Simulation summary

With PBEsol, we obtain for La2YIn3Se5S (P1) an average volume per atom of 29 Å3/atom.